crystal	system	theory	remark	result
hydroxylated monoclinic HfO2(-111) surface (2.3 terminal OH/nm², 2.3 bridging OH/nm²)	C atom (in C5HF6O2; bonded to O and 2 C; one of 2 alike) of reacted hexafluoroacetylacetone (enol) (split into C5HF6O2 (on Hf) and H (on O)), coverage 0.76 per nm²	HSE06 ΔSCF on r2SCAN+rVV10 geometries	not checked against measurements; other products may be lower; less sure, as electrons probably drifted into a level that the hole pulls down	core-level C 1s binding-energy shift (relative to C bonded to O and 2 C in gaseous Hhfac, a mean over 2 such atoms) -1.47 eV
bare TiO2 anatase (101) surface	C atom (bonded to 3 H and C; one of 2 alike) of intact adsorbed acetylacetone (enol), coverage 0.86 per nm²	PBEsol ΔSCF on r2SCAN+rVV10 geometries	not checked against measurements	core-level C 1s binding-energy shift (relative to C bonded to 3 H and C in gaseous Hacac, a mean over 2 such atoms) -0.31 eV
bare (110)-oriented tungsten surface	C atom (in CH3; bonded to 3 H, and to 3 W of the surface) of the adsorbed product of the step GaMe3 → GaMe2* + Me*, coverage 0.88 per nm²	r2SCAN ΔSCF on r2SCAN+rVV10 geometries	not checked against measurements; the product may have lower forms	core-level C 1s binding-energy shift (relative to C bonded to 3 H and Ga in gaseous GaMe3, after adding the adsorbate-free surface's work function) -0.22 eV; initial-state part of the C 1s shift (relative to C bonded to 3 H and Ga in gaseous GaMe3, after adding the adsorbate-free surface's work function) 2.83 eV; final-state (screening) part of the C 1s shift (relative to C bonded to 3 H and Ga in gaseous GaMe3, after adding the adsorbate-free surface's work function) -3.05 eV
4H-SiC(11-20) surface covered with nitrided SiO2	added C atom (bonded to 1 N at 1.56 Å and 3 C at 1.63 to 1.71 Å; 2.3 Å into the 4H-SiC from the interface) at C on Si's site (charge 0; 2.3 Å into the 4H-SiC from the interface) in a stack	HSE06 ΔSCF	atoms' shifts narrowly missed their lab check; one small model of the interface	core-level C 1s binding-energy shift (relative to the mean line inside the 4H-SiC without the defect) 4.30 eV